[r²SCAN+rVV10] otherwise H-covered Ge(001)-2×1, reaction Ge2H6(g) → GeH3* + GeH3* (dissociative adsorption) at the two atoms of one dimer (bare Ge and bare Ge), 2.56 nm² cell: Ge-Ge distance at the transition state (a bond that the reaction forms, shorter of two) = 2.70 Å, Ge-Ge distance at the transition state (a bond that the reaction forms, longer of two) = 2.83 Å, R(Ge-Ge) in the transition-state geometry, bond broken = 2.63 Å, lower bound on the imaginary frequency of the transition state = 164 cm⁻¹
[r²SCAN+rVV10] adsorbate-free Ge(001)-(2×1), reaction GeH4(g) → GeH3* + H* (dissociative adsorption; GeH3 goes to the Ge atom and H to the Si atom) at the two atoms of one dimer (bare Ge and bare Si), lateral cell area of 2.56 nm²: transition-state interatomic distance of the Ge–Ge bond made in the reaction = 2.92 Å, d(H–Si) at the TS (bond formed) = 1.59 Å, TS bond length of the Ge–H bond that is cleaved = 1.86 Å, lower bound on the imaginary frequency of the transition state = 225 cm⁻¹